DFT results

| compound | symmetry | case | theory | remark | ΔE_sub [eV] |
|---|---|---|---|---|---|
| wurtz-stannite CdAg2SiS4 | - | substitutional zinc impurity at the cadmium site (Zn_Cd), substitution level 1/4 | HSE | doubtful: it includes the strain energy of another functional's geometry | -0.2 |
| cubic Ni2MgSb | Fm-3m, #225 | substitutional germanium impurity at the antimony site (Ge_Sb), substitution level 1/8 | GGA-PBEsol | - | -0.2 |
| tetragonal AlPd2Zr3 | P4/mmm, #123 | substitutional hafnium impurity at the zirconium site (Hf_Zr) (next to 4 Al, 4 Pd and 4 Zr), substitution level 1/12 | r2SCAN+SOC | doubtful: it includes the strain energy of another functional's geometry | 0.1 |
| cubic AlVNb6 | Pm-3, #200 | substitutional molybdenum impurity at the vanadium site (Mo_V), substitution level 1/4 | r2SCAN+rVV10 | - | -0.2 |
| triclinic Pb6SSeTe4 | P1, #1 | substitutional tin impurity at the lead site (Sn_Pb) (next to 2 S and 4 Te), substitution level 1/18 | r2SCAN+rVV10 | - | 0.5 |
| tetragonal Fe3MnSe4 | P-42m, #111 | substitutional tellurium impurity at the selenium site (Te_Se), substitution level 1/16 | PET-OMat-S (machine-learned potential) | - | 0.6 |
| tetragonal Cu2CaSr2 | P4/mbm, #127 | substitutional cadmium impurity at the calcium site (Cd_Ca), substitution level 1/6 | PET-MAD-S 1.6 (machine-learned potential) | - | -0.5 |
| monoclinic GaCsS3 | P21/c, #14 | substitutional tin impurity at the gallium site (Sn_Ga), substitution level 1/8 | GGA-PBEsol | - | 1.8 |
| cubic Bi2Ni | Pa-3, #205 | substitutional arsenic impurity at the bismuth site (As_Bi), substitution level 1/16 | HSE | doubtful: it includes the strain energy of another functional's geometry | 0.0 |
| tetragonal NiPdGe | P4/nmm, #129 | substitutional magnesium impurity at the nickel site (Mg_Ni), substitution level 1/8 | BEEF-vdW | doubtful: it includes the strain energy of another functional's geometry | 1.3 |
| orthorhombic AgPd3La2Ge4 | C222, #21 | substitutional silicon impurity at the germanium site (Si_Ge) (site 1 of 3), substitution level 1/12 | rev-vdW-DF2 | doubtful: it includes the strain energy of another functional's geometry | -0.1 |
| rhombohedral SnGe | R-3m, #166 | substitutional aluminum impurity at the tin site (Al_Sn) (next to 4 Ge), substitution level 1/16 | GGA-PBEsol | - | -0.1 |